Simulation summary

DD-r²SCAN predicts that a nitrogen substitutional on sulfur in zinc-blende ZnS [No. 216] (μ_tot(q = +2) = 1 μB, μ_tot(q = +1) = 0 μB) (remark: it has rearranged away from the named sites) has a configuration-coordinate difference ΔQ between the q = +2 and q = +1 equilibrium geometries of 6.51 amu^½ Å and a max. atomic displacement, +2/+1 of 0.60 Å. HSE06 on r²SCAN geometries gives an In atom (with a share of the trapped electrons; neighbours O at 2.16, 2.19, 2.48 and 2.56 Å; nearest metal Ga at 2.61 Å; 1.82 Å from the defect) at an O vacancy with one H 3.2 Å away (charge -1; as H on metal; the missing O was bonded to 3 Ga; the metals nearest to the vacant site are Ga at 1.6 Å, In at 1.8 Å, Ga at 2.1 Å, Ga at 3.1 Å and Ga at 3.4 Å) in amorphous ternary oxide containing indium and gallium in a mole ratio of 1 to 5 (remark: such values missed their lab check, which had only other elements; a learned potential made the glass; metals trap two of the electrons, and in HSE06 such forms are almost never as stable as charge +1; the sign means little, as η is near 1) a C_Q(¹¹⁵In) of 313 MHz and an electric field gradient asymmetry parameter of 0.92.